Computed values

[TM] tetragonal lead(IV) oxide (PbO2) in I4/m, -1.5% strain applied along the [110] axis: calculated smallest valence-to-conduction band gap at the same k-point = 0.755 eV
[GW (G0W0 from r2SCAN)] monoclinic K2CaCd2Te4 in C2/m: calculated smallest valence-to-conduction band gap at the same k-point = 2.553 eV
[HSE] Ba2La2O5 in C2/m, on the lattice of Ba2Y2O5: calculated smallest valence-to-conduction band gap at the same k-point = 4.156 eV
[HISS] double perovskite LiLa2NbO6, +1% equibiaxial strain in (001), other strain components zero: calculated smallest valence-to-conduction band gap at the same k-point = 5.929 eV